optB88-vdW//rev-vdW-DF2 predicts that AlF₃ on Al-terminated Al₃Ta(110) (remark: the same calculation in rev-vdW-DF2 missed its lab check on binding energies) has a Gibbs free energy change on adsorption (harmonic) at 200 °C and 10 Pa of -1.14 eV, a Gibbs free energy change on adsorption (harmonic) at 300 °C and 10 Pa of -0.88 eV and a Gibbs free energy change on adsorption (harmonic) at 400 °C and 10 Pa of -0.63 eV.
r2SCAN+rVV10//rev-vdW-DF2 gives NO adsorbed on the Mo (321) facet (remark: the same calculation in rev-vdW-DF2 missed its lab check on binding energies; some starts fell apart, so it may be short-lived) a Gibbs free energy change on adsorption (harmonic) at 200 °C and 10 Pa of -2.51 eV, a Gibbs free energy change on adsorption (harmonic) at 300 °C and 10 Pa of -2.26 eV and a Gibbs free energy change on adsorption (harmonic) at 400 °C and 10 Pa of -2.00 eV.
RPBE//rev-vdW-DF2 gives Al(CH₃)Cl₂ adsorbed on the Rh (211) facet (remark: the same calculation in rev-vdW-DF2 missed its lab check on binding energies; some starts fell apart, so it may be short-lived) a Gibbs free energy change on adsorption (harmonic) at 200 °C and 10 Pa of 0.00 eV, a Gibbs free energy change on adsorption (harmonic) at 300 °C and 10 Pa of 0.27 eV and a Gibbs free energy change on adsorption (harmonic) at 400 °C and 10 Pa of 0.54 eV.
rev-vdW-DF2 predicts that cyclo-C(CH₂CH₃)CH₂CH₂CH₂CH₂CH adsorbed on Ru(101̄5) (remark: this method missed its lab check on binding energies) has a Gibbs free energy change on adsorption (harmonic) at 200 °C and 10 Pa of -0.81 eV, a Gibbs free energy change on adsorption (harmonic) at 300 °C and 10 Pa of -0.52 eV and a Gibbs free energy change on adsorption (harmonic) at 400 °C and 10 Pa of -0.23 eV.
r2SCAN+rVV10//rev-vdW-DF2 predicts that Ru(C6H6)(chd) adsorbed on Al-terminated RuAl(100) (chd: 1,3-cyclohexadiene) (remark: the same calculation in rev-vdW-DF2 missed its lab check on binding energies) has a Gibbs free energy change on adsorption (harmonic) at 200 °C and 10 Pa of 0.66 eV, a Gibbs free energy change on adsorption (harmonic) at 300 °C and 10 Pa of 0.92 eV and a Gibbs free energy change on adsorption (harmonic) at 400 °C and 10 Pa of 1.19 eV.
optB88-vdW//rev-vdW-DF2 predicts that adsorbed HCl on the Si-terminated (011) surface of MnP-type RhSi (axis convention b < a < c) (remark: the same calculation in rev-vdW-DF2 missed its lab check on binding energies) has a Gibbs free energy change on adsorption (harmonic) at 200 °C and 10 Pa of 0.59 eV, a Gibbs free energy change on adsorption (harmonic) at 300 °C and 10 Pa of 0.79 eV and a Gibbs free energy change on adsorption (harmonic) at 400 °C and 10 Pa of 0.98 eV.
r2SCAN+rVV10//rev-vdW-DF2 predicts that CH3C(CH3)NH adsorbed on Si-terminated hexagonal MoSi2(10-11) (remark: the same calculation in rev-vdW-DF2 missed its lab check on binding energies) has a Gibbs free energy change on adsorption (harmonic) at 200 °C and 10 Pa of -0.64 eV, a Gibbs free energy change on adsorption (harmonic) at 300 °C and 10 Pa of -0.34 eV and a Gibbs free energy change on adsorption (harmonic) at 400 °C and 10 Pa of -0.04 eV.
rev-vdW-DF2 predicts that Al(N(CH₃)₂)2F/RhAl(110) (Al/Rh termination) (remark: this method missed its lab check on binding energies) has a Gibbs free energy change on adsorption (harmonic) at 200 °C and 10 Pa of -1.18 eV, a Gibbs free energy change on adsorption (harmonic) at 300 °C and 10 Pa of -0.87 eV and a Gibbs free energy change on adsorption (harmonic) at 400 °C and 10 Pa of -0.56 eV.
rev-vdW-DF2 gives CH₃NH₂/HfSi(210) (Si termination, lattice parameters b < c < a) (remark: this method missed its lab check on binding energies) a Gibbs free energy change on adsorption (harmonic) at 200 °C and 10 Pa of -0.25 eV, a Gibbs free energy change on adsorption (harmonic) at 300 °C and 10 Pa of -0.01 eV and a Gibbs free energy change on adsorption (harmonic) at 400 °C and 10 Pa of 0.23 eV.
rev-vdW-DF2 gives CH3Br adsorbed on Mo/N-terminated β-Mo2N(001) (remark: this method missed its lab check on binding energies) a Gibbs free energy change on adsorption (harmonic) at 200 °C and 10 Pa of 0.24 eV, a Gibbs free energy change on adsorption (harmonic) at 300 °C and 10 Pa of 0.45 eV and a Gibbs free energy change on adsorption (harmonic) at 400 °C and 10 Pa of 0.66 eV.
optB88-vdW//rev-vdW-DF2 predicts that CoI2 adsorbed on Al/Co-terminated CoAl(110) (remark: the same calculation in rev-vdW-DF2 missed its lab check on binding energies) has a Gibbs free energy change on adsorption (harmonic) at 200 °C and 10 Pa of -2.47 eV, a Gibbs free energy change on adsorption (harmonic) at 300 °C and 10 Pa of -2.19 eV and a Gibbs free energy change on adsorption (harmonic) at 400 °C and 10 Pa of -1.91 eV.
optB88-vdW//rev-vdW-DF2 predicts that SiClF3 adsorbed on Si-terminated CoSi2(111) (remark: the same calculation in rev-vdW-DF2 missed its lab check on binding energies) has a Gibbs free energy change on adsorption (harmonic) at 200 °C and 10 Pa of 0.82 eV, a Gibbs free energy change on adsorption (harmonic) at 300 °C and 10 Pa of 1.04 eV and a Gibbs free energy change on adsorption (harmonic) at 400 °C and 10 Pa of 1.27 eV.
r2SCAN+rVV10//rev-vdW-DF2 predicts that cyclo-C(CH₃)CH₂CH₂CH₂CH adsorbed on Ir(111) (remark: the same calculation in rev-vdW-DF2 missed its lab check on binding energies) has a Gibbs free energy change on adsorption (harmonic) at 200 °C and 10 Pa of -0.36 eV, a Gibbs free energy change on adsorption (harmonic) at 300 °C and 10 Pa of -0.06 eV and a Gibbs free energy change on adsorption (harmonic) at 400 °C and 10 Pa of 0.23 eV.
RPBE//rev-vdW-DF2 predicts that CH2CCHC(CH2)OH adsorbed on Si-terminated PtSi(011) (axes b < a < c) (remark: the same calculation in rev-vdW-DF2 missed its lab check on binding energies) has a Gibbs free energy change on adsorption (harmonic) at 200 °C and 10 Pa of -0.52 eV, a Gibbs free energy change on adsorption (harmonic) at 300 °C and 10 Pa of -0.23 eV and a Gibbs free energy change on adsorption (harmonic) at 400 °C and 10 Pa of 0.06 eV.
r2SCAN+rVV10//rev-vdW-DF2 gives CH₃CH(CH₃)NCHCH₃ adsorbed on NiAl(110) exposing both Al and Ni atoms (remark: the same calculation in rev-vdW-DF2 missed its lab check on binding energies) a Gibbs free energy change on adsorption (harmonic) at 200 °C and 10 Pa of 0.23 eV, a Gibbs free energy change on adsorption (harmonic) at 300 °C and 10 Pa of 0.50 eV and a Gibbs free energy change on adsorption (harmonic) at 400 °C and 10 Pa of 0.76 eV.
r2SCAN+rVV10//rev-vdW-DF2 predicts that Al(CH₃)I₂ on Al-terminated θ-CuAl₂(001) (remark: the same calculation in rev-vdW-DF2 missed its lab check on binding energies) has a Gibbs free energy change on adsorption (harmonic) at 200 °C and 10 Pa of -0.54 eV, a Gibbs free energy change on adsorption (harmonic) at 300 °C and 10 Pa of -0.27 eV and a Gibbs free energy change on adsorption (harmonic) at 400 °C and 10 Pa of 0.00 eV.
optB88-vdW//rev-vdW-DF2 predicts that CH₃N(CH₃)CH₂C(CH₃)O adsorbed on the Cu (111) facet (remark: the same calculation in rev-vdW-DF2 missed its lab check on binding energies) has a Gibbs free energy change on adsorption (harmonic) at 200 °C and 10 Pa of 0.39 eV, a Gibbs free energy change on adsorption (harmonic) at 300 °C and 10 Pa of 0.67 eV and a Gibbs free energy change on adsorption (harmonic) at 400 °C and 10 Pa of 0.94 eV.
rev-vdW-DF2 gives SiClF₃ adsorbed on NiSi(111) exposing both Ni and Si atoms (remark: this method missed its lab check on binding energies) a Gibbs free energy change on adsorption (harmonic) at 200 °C and 10 Pa of 0.88 eV, a Gibbs free energy change on adsorption (harmonic) at 300 °C and 10 Pa of 1.10 eV and a Gibbs free energy change on adsorption (harmonic) at 400 °C and 10 Pa of 1.33 eV.
optB88-vdW//rev-vdW-DF2 gives SiBr3CH3 adsorbed on Si-terminated Mo3Si(110) (remark: the same calculation in rev-vdW-DF2 missed its lab check on binding energies; an adsorbed state has a lower form, perhaps behind a barrier) a Gibbs free energy change on adsorption (harmonic) at 200 °C and 10 Pa of 0.57 eV, a Gibbs free energy change on adsorption (harmonic) at 300 °C and 10 Pa of 0.82 eV and a Gibbs free energy change on adsorption (harmonic) at 400 °C and 10 Pa of 1.08 eV.
RPBE//rev-vdW-DF2 predicts that Sc(N(CH3)2)3 adsorbed on Sc/Si-terminated ScSi(010) (axes c < a < b) (remark: the same calculation in rev-vdW-DF2 missed its lab check on binding energies; the program warned about an electronic state) has a Gibbs free energy change on adsorption (harmonic) at 200 °C and 10 Pa of -0.16 eV, a Gibbs free energy change on adsorption (harmonic) at 300 °C and 10 Pa of 0.16 eV and a Gibbs free energy change on adsorption (harmonic) at 400 °C and 10 Pa of 0.47 eV.
rev-vdW-DF2 predicts that Al(CH₃)₂F on Al-terminated gamma-TiAl(110) (remark: this method missed its lab check on binding energies) has a Gibbs free energy change on adsorption (harmonic) at 200 °C and 10 Pa of 0.00 eV, a Gibbs free energy change on adsorption (harmonic) at 300 °C and 10 Pa of 0.28 eV and a Gibbs free energy change on adsorption (harmonic) at 400 °C and 10 Pa of 0.56 eV.
optB88-vdW//rev-vdW-DF2 gives SiI₃CH₃ on tetragonal WSi₂(112) with Si termination (remark: the same calculation in rev-vdW-DF2 missed its lab check on binding energies) a Gibbs free energy change on adsorption (harmonic) at 200 °C and 10 Pa of 0.46 eV, a Gibbs free energy change on adsorption (harmonic) at 300 °C and 10 Pa of 0.73 eV and a Gibbs free energy change on adsorption (harmonic) at 400 °C and 10 Pa of 1.00 eV.
rev-vdW-DF2 predicts that WOCl4 adsorbed on W(110) (remark: this method missed its lab check on binding energies; some starts fell apart, so it may be short-lived) has a Gibbs free energy change on adsorption (harmonic) at 200 °C and 10 Pa of -3.34 eV, a Gibbs free energy change on adsorption (harmonic) at 300 °C and 10 Pa of -3.06 eV and a Gibbs free energy change on adsorption (harmonic) at 400 °C and 10 Pa of -2.78 eV.
r2SCAN+rVV10//rev-vdW-DF2 gives SiCl₂F₂ adsorbed on CoSi(100) exposing both Co and Si atoms (remark: the same calculation in rev-vdW-DF2 missed its lab check on binding energies; an adsorbed state has a lower form, perhaps behind a barrier; the slab's lower magnetic state isn't used) a Gibbs free energy change on adsorption (harmonic) at 200 °C and 10 Pa of 0.61 eV, a Gibbs free energy change on adsorption (harmonic) at 300 °C and 10 Pa of 0.85 eV and a Gibbs free energy change on adsorption (harmonic) at 400 °C and 10 Pa of 1.09 eV.